Computed values

Calculations on Y2IrSi3 [P6_3/mmc] with DFT (r2SCAN) yield a small-sphere absorption in water over the 400–700 nm range of 14 μm²/μm³ and a small-sphere absorption in water over the 700–1350 nm range of 5.6 μm²/μm³.
Calculations on SrMg3SiN4 [I41/a] with DFT (r2SCAN) yield a ratio of bulk modulus to shear modulus of 1.59, a compressional wave velocity of 8.10 km s⁻¹, a S-wave velocity VS of 4.74 km s⁻¹, a mean sound velocity vm of 5.25 km s⁻¹, a Debye temperature θD of 674 K and a lower limit of lattice thermal conductivity of 1.8 W/m·K.